Computed values

Compound, Symmetry, Theory, Hyperbolic bandwidth [eV], Chroma in the L*a*b* color space, Lightness L*, Redness (a*), Color coordinate b*, Minimum ħω_p over polarizations [eV]
Cu7Ga, Fm-3m, r²SCAN, 0.00, 14, 85, 2, 13, 7.77